Calculated properties

1. Sr₂NiPt₃Ge₄ in P4̄m2: DFT (r2SCAN) mean Bader charge on strontium atoms 1.42 e, mean Bader charge on nickel atoms -0.16 e, mean Bader charge on platinum atoms -1.16 e, mean Bader charge on germanium atoms 0.20 e
2. Ta₂Pd₃Pt₄ in C2/m: DFT (r2SCAN) mean Bader charge on tantalum atoms 1.76 e, mean Bader charge on palladium atoms -0.29 e, mean Bader charge on platinum atoms -0.66 e